Calculated properties

Formula & Space group & Case & Theory & Plasma energy of the conductivity under 0.5 eV by DMFT [eV] \\
\hline
Co3Mn3Ge2Te4 & P-6m2 & double counting: fixed, bands: r2scan, kelvin: 600, wavelength: 5000 & r2SCAN+DMFT at 600 K with no U on the anions and a fixed double counting, paramagnetic, from the conductivity under 0.5 eV & 2.85 \\